When Cd on C's site in C in Fd-3m (charge 0, spin 1, about C3v symmetry) is calculated with DD-PBE0 on HSE06 geometries (remark: such values missed their lab check; not corrected for spin contamination), the axial ZFS D$_{SS}$ from the spin-spin interaction alone is 2276 MHz and the magnitude of the transverse zero-field splitting from dipolar spin-spin coupling alone is 0.00 MHz.